Mo2Ru2Nb3 in R-3m, No. 166 was studied in HSE06, where its calculated band gap equals 0.00 eV.

Within B1WC, Ga2In2PSb3 in Cm, No. 8 (under 4.5 GPa pressure) is found to have a calculated band gap of 1.05 eV.

Within r2SCAN, Ga2ZnAgSr in I-4m2, No. 119 is found to have a calculated band gap of 0.00 eV.

SnCdZnMgSe4 in I-4, No. 82 was studied in evGW0@r²SCAN, where its calculated band gap equals 1.97 eV.

Within HSE06, cubic double perovskite strontium aluminum niobate ((001) in-plane biaxial strain of -1%) is found to have a calculated band gap of 4.58 eV.

GaCoRuTi in F-43m, No. 216 (under 8 GPa pressure) was studied in HISS (remark: doubtful), where its calculated band gap equals 0.76 eV.

Zr3S2Se4 in P3m1, No. 156 (fixed Ti3S2Se4 cell) was studied in LDA, where its calculated band gap equals 0.00 eV.

Within PBEsol+DMFT, SnTi2HfC4 in P3m1, No. 156 is found to have a calculated band gap of 0.88 eV.

Within r²SCAN+SOC, Al3AgZr2 in R-3m, No. 166 is found to have a calculated band gap of 0.00 eV.

Within LDA, AlB2N2P in I-4m2, No. 119 (uniaxial strain ε = +3% along [110]) is found to have a calculated band gap of 1.00 eV.

Within optB88-vdW, Pt2TiS2Se4 in Cm, No. 8 (fixed ZrPt2S2Se4 cell) is found to have a calculated band gap of 0.39 eV.

Within r²SCAN+D3(BJ), Y2S2BrI in Pmm2, No. 25 is found to have a calculated band gap of 3.08 eV.

Ga3Pd2 in P-3m1, No. 164 (fixed Pd2Al3 cell) was studied in HSE12s, where its calculated band gap equals 0.00 eV.

Within LAK, V2Ti2GeSi in P4mm, No. 99 is found to have a calculated band gap of 0.00 eV.

Sn4AuRu in P4/mmm, No. 123 was studied in HSE06, where its calculated band gap equals 0.00 eV.

Within PBEsol, ceria (CeO2) in Fm-3m (+1.5% uniaxial strain along [001], other dimensions held) is found to have a calculated band gap of 1.91 eV. As measured, unstrained CeO2 (Fm-3m) has a band gap of 3.2 eV (approximate value).